Calculated properties

According to LAK, tetragonal Cs2AgSiBr5Cl (I4mm, tetragonal) has a density of states within about 0.2 eV of the Fermi energy of 0.139 states/eV per atom.